DFT results

GaAlBiSb (gallium aluminum bismuth antimonide) (P3m1), 1/1 superlattice
functional: PET-OMat-S (machine-learned potential)
elastic stiffness c44: 20.26 GPa
ω_max(Γ) of the simulation cell: 293.3 1/cm

CsCl-type MgLi
functional: PBE
V/N: 20.2 Å³/atom